Calculated properties

r2SCAN run on Ga2Ag2SeTe3 (space group C2) finished: mean separation ⟨d⟩ between gallium and its 4 closest neighbors = 2.589 Å
LDA run on (100) ZnHg2Cd2S5 surface (space group I-4m2), 8.1 Å thick finished: surface energy per unit area = 0.5 J m⁻²
SCAN run on MgCd7Si4 (space group P-43m) finished: near-Fermi-level density of states (DOS, window half-width ≈ 0.4 eV) = 0.183 states/eV per atom, E_mix (ref. Mg2Si and Cd2Si, both Fm-3m) = -7.412 meV/atom
PBEsol run on CoRhMnSi (space group F-43m), Ni atom occupying a Co lattice site, on 1 of 8 sublattice sites finished: near-Fermi-level density of states (DOS, window half-width ≈ 0.4 eV) = 0.450 states/eV per atom, spin polarization near E_F = 20.06 %, net spin magnetisation per cell = 38.96 μ_B, maximum site-projected spin moment = 3.320 μ_B
vdW-DF-C09 run on Zn2Cu4Si2TeSe7 (space group P1), dopants far apart (remark: doubtful: it includes the strain energy of another functional's geometry) finished: E(pair) − E(isolated defects) = -0.037 eV
PET-OMat-S (machine-learned potential) run on ScGaAl2N4 (space group Cmmm), neutral Al-on-Ga antisite, 32-atom cell, from the pure elements finished: defect formation energy = -2.6 eV
mTASK run on Tl3Sr5 (space group Fmmm) finished: near-Fermi-level density of states (DOS, window half-width ≈ 0.4 eV) = 0.827 states/eV per atom
PBEsol run on hafnium germanate (space group I41/amd) (remark: without LO-TO splitting) finished: top zone-centre optical mode = 892 cm-1